Calculated properties

When VRuNiAu [Pmmm] is calculated with RPA@PBEsol (remark: doubtful: it includes the strain energy of another functional's geometry), the formation energy per atom is -0.1 eV per atom.
When W3Cu [Immm] is calculated with r2SCAN meta-GGA, the atomic volume is 15 Å³ per atom.
We ran DFT-LDA on half-Heusler TiPtGe [F-43m] (remark: without LO-TO splitting) and found that its highest optical phonon frequency at Γ is 252 cm^-1.
When YIn2ScN4 [Pm] is calculated with HSE06 hybrid DFT, the mean bond length between the Sc site and its 4 nearest neighbours is 2.105 Å.
We ran DFT (PBEsol) on ordered Na0.8K0.2H [R-3m] and found that its wavenumber of the lowest-lying optical phonon at the Brillouin zone centre (negative if imaginary) is 67.57 cm^-1, its mean high-frequency relative permittivity is 3.200, its long-wavelength refractive index n_∞ averaged over polarisation directions is 1.789 and its birefringence (n_e − n_o) is -0.003.
We ran optB88-vdW on CoNiZn2 [I4/mmm] and found that its electronic DOS in a window of about ±0.4 eV centered on the Fermi energy is 0.829 states/eV per atom.
When W2Ir3Zn [P4/mmm] is calculated with r2SCAN meta-GGA, the ρ_0λ along c is 12.37 10⁻¹⁶ Ω m².
We ran BLYP on NbMoN [P4/nmm] (+2% biaxial strain in the (001) plane) and found that its calculated energy band gap is 0.0 eV.
We ran HSE06 hybrid DFT on Cd4SSe2Te [P2/m] and found that its formation energy per atom is -0.5 eV per atom.
When GaMoO4F [P4/nmm] (at 4 GPa) is calculated with SOGGA, the calculated energy band gap is 3.0 eV.
When ordered Zn0.5Cd0.5At2 [P222_1] is calculated with OFR2 (remark: doubtful: it includes the strain energy of another functional's geometry), the formation energy per atom is -0.7 eV per atom.
When Ti3Cd2 [R-3m] is calculated with PET-OMat-S (machine-learned potential), the atomic volume is 19 Å³ per atom.